## Nb3SnSe6S2, sheet
PET-OMat-S (machine-learned potential) results
remark: doubtful: the cell and its end members may not have kept one structure
E_mix (reference: Nb3SnS8 and Nb3SnSe8 sheets of the same type): 6.075 meV/atom